## a free-standing (101) film of 6 cation layers cut from tetragonal (P42/nmc) HfO2, indexed on a 3.6 × 3.6 × 5.2 Å cell, bare, doped with 1 Ca for Hf and 1 O vacancy per 45 Å² cell, dopants in the second cation layer
r²SCAN on r²SCAN+rVV10 geometries results
remark: not checked against measurements; the doped film is only metastable
solution energy (taking up rock-salt CaO and giving off monoclinic HfO2): -0.982 eV per Ca
doping-induced shift of the dopant-side vacuum level relative to the far-side vacuum level: -0.89 eV

## 7-cation-layer free-standing (100) slab of NaCl-type MgO (Fm-3m), 3×3 cell, bare, doped with 1 Ca for Mg per 79 Å² cell, dopants in the outermost cation layer
PBEsol on r²SCAN+rVV10 geometries results
remark: not checked against measurements
solution energy (taking up rock-salt CaO and giving off rock-salt MgO): 0.041 eV per Ca
doping-induced shift of the dopant-side vacuum level relative to the far-side vacuum level: -0.38 eV